DFT results

low-cristobalite SiO2(101) (single-silanol coverage: 4.9 nm⁻²), band of the O-H stretch of OH bonded to Hf and Si (one mode per cell) at the reacting site before the step Hf-O-H* + Ti(OMe)4 → Hf-O-Ti(OMe)3* + MeOH (earlier: HfCl4 binds at O-H and loses Cl as HCl, then H2O replaces the grafted group's Cl with OH, releasing HCl (three times)), slab model with a cell area of 1.6 nm² by rev-vdW-DF2 (remark: such values missed their lab check in r2SCAN+rVV10) → harmonic wavenumber 3574 cm-1
clean Si(001)-2×1, band of the bend of SiH bonded to three Si (2 modes per cell) at the reacting site after the step SiH3Cl(g) → SiH2Cl* + H* (at neighbouring atoms of two dimers in one row (bare Si and bare Ge)), 2.4 nm² cell by GGA-PBEsol (remark: the product may have lower forms) → harmonic wavenumber (intensity-weighted mean) 585 cm-1
InP, Si incorporated on the In sublattice complexed with Mg incorporated on the In sublattice (Si_In–Mg_In), charge 0, Cs symmetry, local vibrational mode: the 12th highest of 12 found about its light atoms, in a phonon gap by r²SCAN (remark: its lab check passed, but had no case like this; further local modes may be missing) → harmonic wavenumber 201 cm-1, harmonic wavenumber (³⁰Si in place of ²⁸Si at the defect's Si) 201 cm-1, harmonic wavenumber (²⁶Mg in place of ²⁴Mg at the defect's Mg) 199 cm-1
bare p(2x2) Ge(100) slab with buckled Ge–Ge dimers, band of the Ge-N stretch of N bonded to two C and Ge (the higher in wavenumber of 2 such; one mode per cell) at the reacting site after the step Hf(NEtMe)4 → Hf(NEtMe)3* + NEtMe*, slab model with a cell area of 1.3 nm² by GGA-PBEsol (remark: another conformer than in r2SCAN+rVV10; the product may have lower forms) → harmonic wavenumber 571 cm-1
zinc-blende CdTe (space group F-43m), Ag on Cd's site next to P on Te's site, charge -1, C3v symmetry, local vibrational mode: the highest of 2, 2-fold degenerate by RPBE at r2SCAN's lattice → harmonic wavenumber (64-site cell, one k-point) 296 cm-1
β-Si3N4(0001) with 6.0 NH2 and 6.0 NH per nm², band of the antisymmetric N-H stretch of hydrogen-bonded NH2 bonded to Si (one mode per cell) at the reacting site after the step N-H* + N-Hf(NH2)3* → (N)2Hf(NH2)2* + NH3 (earlier: HfCl4 binds at N-H and loses Cl as HCl, then NH3 replaces the grafted group's Cl with NH2, releasing HCl (three times)), 1.5 nm² cell by GGA-PBEsol (remark: such values missed their lab check in r2SCAN+rVV10; the product may have lower forms) → harmonic wavenumber 3373 cm-1
AlN, N self-interstitial complexed with a N self-interstitial (N_i–N_i), charge +1, C1 symmetry, local vibrational mode: the highest of 3, shared by the defect's N and N by r²SCAN → harmonic wavenumber 1306 cm-1, harmonic wavenumber (¹⁵N in place of ¹⁴N at both of the defect's N) 1268 cm-1
GaAs, interstitial Li complexed with a Ga-on-As antisite (Li_i–Ga_As), charge 0, Cs but nearly C3v symmetry, local vibrational mode: the 2nd highest of 4 by PBEsol at r2SCAN's lattice → harmonic wavenumber (64-site cell, one k-point) 343 cm-1